Simulation summary

Calculations on Ti2W3N6 in P63/mcm with r²SCAN yield a ρ$_{calc}$ of 10.71 g/cm3, a decomposition energy (negative if stable) of -21 meV per atom, an atomization energy per atom of 6.70 eV atom⁻¹ and a total DOS at the Fermi energy of 0.11 per eV per atom.
Calculations on 2H-AuAlO2 in P63/mmc with r²SCAN yield a ρ$_{calc}$ of 9.55 g/cm3, a decomposition energy (negative if stable) of 15 meV per atom and an atomization energy per atom of 5.26 eV atom⁻¹.
With r²SCAN, we obtain for AlInMgSiO$_{6}$ in R3, no. 146 a ρ$_{calc}$ of 5.20 g/cm3, a decomposition energy (negative if stable) of 151 meV per atom and an atomization energy per atom of 5.62 eV atom⁻¹.
With r²SCAN, we obtain for Zr2CO in P63/mmc a ρ$_{calc}$ of 6.82 g/cm3, a decomposition energy (negative if stable) of 80 meV per atom, an atomization energy per atom of 7.37 eV atom⁻¹ and a total DOS at the Fermi energy of 0.23 per eV per atom.
Calculations on SrIrZn in Cmcm with r²SCAN yield a ρ$_{calc}$ of 9.02 g/cm3, a decomposition energy (negative if stable) of 61 meV per atom, an atomization energy per atom of 3.78 eV atom⁻¹ and a total DOS at the Fermi energy of 0.45 per eV per atom.
With r²SCAN, we obtain for iron gallium boride (Fe$_{2}$GaB$_{2}$) in Cmmm, no. 65 a ρ$_{calc}$ of 7.38 g/cm3, a decomposition energy (negative if stable) of 74 meV per atom, an atomization energy per atom of 5.05 eV atom⁻¹ and a total DOS at the Fermi energy of 0.16 per eV per atom.
Calculations on Ca3Mg3TlIn2Si3SbAs2 in P31m with r²SCAN yield a ρ$_{calc}$ of 4.38 g/cm3, a decomposition energy (negative if stable) of 119 meV per atom and an atomization energy per atom of 3.27 eV atom⁻¹.
Calculations on scandium indium selenide (ScIn$_{2}$Se$_{4}$) in R$\bar{3}$m, no. 166 with rev-vdW-DF2 yield a ρ$_{calc}$ of 5.06 g/cm3, a decomposition energy (negative if stable) of 91 meV per atom and a total DOS at the Fermi energy of 0.56 per eV per atom.